Computed values

[rev-vdW-DF2] ordered Sn0.2Ge0.1Si0.7 in R3m, -3% (0001) biaxial strain: density of electronic states g(E) within roughly 0.2 eV on either side of the Fermi level = 0.112 states/eV per atom, energy relative to the unstrained structure = 21.52 meV/atom, mean in-plane stress (negative in compression) = -4.940 GPa
[DFT-PBE] RhCo in R-3m, -3% (0001) biaxial strain: volume per atom = 12.2 Å³ per atom
[MACE-MPA-0 (machine-learned potential)] NbMoN2 in P-6m2, 5 GPa: lowest zone-centre optic mode frequency (negative when imaginary) = 179.9 cm^-1
[DFT-PBEsol] Pb2CGe in Cm: volume per atom = 24.2 Å³ per atom